Simulation summary

## a-Y0.6Ho0.4O1.5/4H-SiC
r2SCAN with hybrid band edges results
remark: a learned potential made the glass; this method failed a lab check: barrier for electrons; 4f levels left out
CBO (Y0.6Ho0.4O1.5 relative to 4H-SiC): -0.126 eV

## As (0001)/HfSiO4 (101)
r2SCAN+rVV10 with HSE06 band edges results
remark: this method failed a lab check: a barrier's change between two metals on one substrate
n-type Schottky barrier: 4.63 eV
p-type Schottky barrier: 2.66 eV